Q: What does PBE0-D3(BJ)//ωB97X-D3(BJ) give for the gas-phase dissociative electron attachment e⁻ + RuBr2(CO)3 → RuBr(CO)3⁻ + Br (remark: not checked against measurements)?
A: The thermochemical threshold E_th(0 K) is -0.28 eV.